First-principles data

With r²SCAN, we obtain for Ni$_7$InSb$_2$ [I4/mmm, No. 139] a N(E$_F$) including spin-orbit coupling of 0.48 per eV per atom.
Calculations on WNi$_4$Ru [F-43m, No. 216] with r²SCAN yield a N(E$_F$) including spin-orbit coupling of 0.51 per eV per atom and a cohesive energy including spin-orbit coupling of 5.33 eV atom⁻¹.